Simulation summary

Formula & Space group & System & Functional & Remark & Result \\
\hline
Ca₃SeC₃ & #187 & -2.25% uniaxial strain along [0001] & DFT (PBEsol) & - & lowest optical phonon at the zone centre (negative if imaginary) 79.62 cm⁻¹ \\
NaAlP₂Se₃S₃ & #1 & - & HSE06+D3 & - & calculated band gap 3.22 eV \\
ZrTaSi & #139 & +1.5% shear strain between [001] and [100] & DFT (r2SCAN) & without LO-TO splitting & highest zone-center phonon 352 cm⁻¹ \\
MgCu₂SiSe₄ & #121 & - & PBEsol+D3(BJ)-ATM & - & formation energy -0.47 eV per atom \\
A15 Nb₃Au & - & - & PET-OMAD-S (machine-learned potential) & - & bulk modulus 178 GPa \\
Pt8Ni2ZnHg & I4/mmm & - & MACE-MPA-0 (machine-learned potential) & - & formation energy -0.10 eV per atom \\
LiLa₂CuO₂Te₂ & #115 & - & rMS-RPBEl & - & formation energy -2.06 eV per atom \\
MgBe₄S₂Se₃ & #160 & - & DFT (r2SCAN) & - & formation energy -1.10 eV per atom \\